Computed values

[r2SCAN+rVV10] Ca3InP3 (Pnma): E_form = -1.17 eV atom⁻¹
[DFT-r2SCAN] TaNb2O6 (P42/mnm): volume = 11.9 Å3/atom